DFT results

formula; space group; system; theory; remark; result
rhombohedral Mo3 Ti2; R-3m, No. 166; Nb-for-Mo substitution (8-fold site), substitution level 1/21; DFT-PBEsol; -; density of states within about 0.4 eV of the Fermi energy 1.046 states/eV per atom
monoclinic Cr2 Hf2 N6 Nb1 Ta1; C2, No. 5; -; DFT-HSE06; -; "density of states within about 0.4 eV of the Fermi energy 0.193 states/eV per atom; spin polarization around the Fermi energy 38.15 %; max. atomic spin moment m_s 3.131 μB"
orthorhombic Ga1 Hf1 Ta1; Ima2, No. 46; -; DFT-PBEsol; -; "density of states within about 0.4 eV of the Fermi energy 0.493 states/eV per atom; G_VRH 105.5 GPa; polycrystalline Young's modulus (Hill) 260.8 GPa; VRH Poisson's ratio 0.236; aggregate compressional wave velocity V_P 4.762 km/s; S-wave velocity of the polycrystalline material 2.800 km/s"
tetragonal Ag1 Cu2 S4 Ti1; I-42m, No. 121; Sb-for-S substitution, substitution level 1/16; DFT (LDA); -; density of states within about 0.4 eV of the Fermi energy 0.551 states/eV per atom
infinite-layer CaCuO2; -; In-for-Ca substitution, substitution level 1/8; DFT-r2SCAN; -; density of states within about 0.4 eV of the Fermi energy 0.163 states/eV per atom
hexagonal C1 N4 Nb3 Ti2; P-6m2, No. 187; -; BLYP; -; density of states within about 0.4 eV of the Fermi energy 0.485 states/eV per atom
hexagonal Au2 In1 Sr1; P63/mmc, No. 194; neutral interstitial H, simulation box of 32 atoms; r2SCAN+SOC; -; density of states within about 0.4 eV of the Fermi energy 0.407 states/eV per atom
monoclinic As1 S5 Sc6; C2/m, No. 12; Ti-for-Sc substitution (site 2 of 2), 16.7% Ti substitution; vdW-DF2; -; density of states within about 0.4 eV of the Fermi energy 0.620 states/eV per atom
orthorhombic Co1 Ge1 Ti1; Pnma, No. 62; Si-for-Ge substitution, substitution level 1/8; DFT-HSE06; -; density of states within about 0.4 eV of the Fermi energy 0.457 states/eV per atom
TiRh3; Pm-3m; Y substituting for Ti, 12.5% Y; HSE12s; -; density of states within about 0.4 eV of the Fermi energy 0.591 states/eV per atom
B2 PdCu; Pm-3m; -; N12; doubtful: the average over energy may be far from the value at the Fermi level itself, and can even change the other way; density of states within about 0.4 eV of the Fermi energy 1.063 states/eV per atom
rhombohedral Hf2 Rh4 Sc1 Zn1; R-3m, No. 166; Hg-for-Zn substitution, substitution level 1/4; AM05; -; density of states within about 0.4 eV of the Fermi energy 0.566 states/eV per atom
tetragonal Al5 Ru1; I4/mcm, No. 140; -; rev-vdW-DF2; -; density of states within about 0.4 eV of the Fermi energy 0.460 states/eV per atom
Cu3Au-type MgPt3; -; -; DFT-r2SCAN; -; density of states within about 0.4 eV of the Fermi energy 0.732 states/eV per atom
tetragonal Ga2 Ir3 Zn1; P4/mmm, No. 123; Mg-for-Zn substitution, substitution level 1/4; DFT-PBEsol; -; density of states within about 0.4 eV of the Fermi energy 0.206 states/eV per atom
ZrPd2Sb; P63/mmc; -; r2SCAN+SOC; -; density of states within about 0.4 eV of the Fermi energy 0.516 states/eV per atom
tetragonal Pt9 Sn1 Zr2; P4/mmm, No. 123; neutral Sn-on-Pt antisite defect (site 2 of 4), simulation box of 24 atoms; DFT-PBEsol; -; density of states within about 0.4 eV of the Fermi energy 0.521 states/eV per atom
NbNiSi; Pnma; -; DFT-PBEsol; -; "density of states within about 0.4 eV of the Fermi energy 0.614 states/eV per atom; G_VRH 104.9 GPa; polycrystalline Young's modulus (Hill) 272.1 GPa; VRH Poisson's ratio 0.297; aggregate compressional wave velocity V_P 6.951 km/s; S-wave velocity of the polycrystalline material 3.736 km/s"
tetragonal Sn1 Ti1 V2; P42/mmc, No. 131; -; r2SCAN+SOC; -; density of states within about 0.4 eV of the Fermi energy 1.344 states/eV per atom
hexagonal Al1 C2 V3; P63/mmc, No. 194; neutral interstitial H, simulation box of 48 atoms; DFT-PBEsol; -; density of states within about 0.4 eV of the Fermi energy 0.508 states/eV per atom
monoclinic C15 Nb4 S1 Ta16; Cm, No. 8; -; OFR2; -; density of states within about 0.4 eV of the Fermi energy 0.359 states/eV per atom
PdTe2; P-3m1; -; MS-B86bl; -; density of states within about 0.4 eV of the Fermi energy 0.483 states/eV per atom
ZrTaC; P2/m; -; DFT (LDA); -; density of states within about 0.4 eV of the Fermi energy 0.677 states/eV per atom
rhombohedral Ca2 Cu1 Pt3; R-3m, No. 166; -; DFT-r2SCAN; -; "density of states within about 0.4 eV of the Fermi energy 0.465 states/eV per atom; G_VRH 54.76 GPa; polycrystalline Young's modulus (Hill) 143.9 GPa; elastic stiffness constant C11 226.6 GPa; elastic stiffness constant C12 99.63 GPa; elastic stiffness constant C13 75.55 GPa"
tetragonal Ag4 Ba1 La3; P4/mmm, No. 123; neutral Ag vacancy, simulation box of 32 atoms; r2SCAN+SOC; -; density of states within about 0.4 eV of the Fermi energy 0.931 states/eV per atom
rhombohedral Cr3 Nb2 Si1; R-3m, No. 166; -; DFT (LDA); -; density of states within about 0.4 eV of the Fermi energy 0.691 states/eV per atom
orthorhombic Ga2 In1 Pd8; Immm, No. 71; Zn-for-Pd substitution (next to 2 Ga, 2 In and 7 Pd), substitution level 1/24; DFT-r2SCAN; -; density of states within about 0.4 eV of the Fermi energy 0.333 states/eV per atom
monoclinic Mo2 Nb1 Se8 W1; Cm, No. 8; neutral Se-on-Mo antisite defect (site 2 of 2), simulation box of 24 atoms; DFT-r2SCAN; -; density of states within about 0.4 eV of the Fermi energy 0.423 states/eV per atom
monoclinic C3 Mo3 Ta1 W2; Cm, No. 8; -; OFR2; -; density of states within about 0.4 eV of the Fermi energy 0.460 states/eV per atom
Sc8C3O; R-3m; neutral Sc vacancy (next to 2 C and 1 O), 48-atom cell; DFT-HSE06; -; density of states within about 0.4 eV of the Fermi energy 0.376 states/eV per atom
Au6Zn8Sn; R-3; -; DFT-r2SCAN; -; density of states within about 0.4 eV of the Fermi energy 0.250 states/eV per atom
cubic Al1 V15; Pm-3m, No. 221; neutral vanadium vacancy (site 1 of 4), simulation box of 32 atoms; AM05; -; density of states within about 0.4 eV of the Fermi energy 1.462 states/eV per atom